DFT results

CsNa2RhCl6 (R-3) by LDA (remark: doubtful: it includes the strain energy of another functional's geometry) -> formation energy from the elements -1.55 eV/atom
MgTi4SnC2 (P-6m2) by PBEsol -> mean density of states in a window of roughly ±0.2 eV centred on E_F 0.517 states/eV per atom, Hill-averaged shear modulus G_H 72.72 GPa, isotropic Young's modulus in the Voigt–Reuss–Hill (VRH) scheme 181.6 GPa, stiffness matrix element C11 264.3 GPa, stiffness matrix element C12 76.37 GPa, stiffness matrix element C13 47.80 GPa
Mg4AuAl (I422) by BEEF-vdW -> formation energy from the elements -0.21 eV/atom
TiV4W (F-43m), (001)-plane biaxial strain: -1% by PBEsol -> lowest zone-center optical phonon frequency (negative if imaginary) 156.3 cm-1
VCoGe (P63/mmc), ε_biax = -2.4% in the (0001) plane, all other strains zero by PET-OMAD-S (machine-learned potential) -> lowest zone-center optical phonon frequency (negative if imaginary) 104.5 cm-1
Ta7Pt (I4/mmm), -1.5% uniaxial strain parallel to [100] by PET-MAD-S 1.6 (machine-learned potential) -> lowest zone-center optical phonon frequency (negative if imaginary) 97.35 cm-1
TiSi2-type titanium digermanide, (001)-plane biaxial strain: +0.5% by PET-MAD-S 1.6 (machine-learned potential) -> strain energy E_s 0.317 meV per atom, average in-plane stress (tensile positive) 0.656 GPa
ordered Mg2Si0.5Ge0.5O4 (F-43m) by PBEsol -> hole conductivity effective mass (directional harmonic mean) 2.102 m_e, Hill-averaged shear modulus G_H 109.3 GPa, isotropic Young's modulus in the Voigt–Reuss–Hill (VRH) scheme 271.7 GPa, maximum phonon frequency at Γ (simulation cell) 779.8 cm-1, ΔE_mix vs. Fd-3m Mg2SiO4 and Fd-3m Mg2GeO4 4.270 meV per atom, VRH Poisson's ratio 0.243